Computed values

With DFT-r2SCAN, we obtain for a neutral Mo vacancy in MoCo2Ni [I4/mmm] (32-atom cell, from the pure elements) (remark: doubtful: the cells may differ in a second way, such as a distortion that only some of them made, so their differences needn't come from the stated change) a formation enthalpy of 1.2 eV.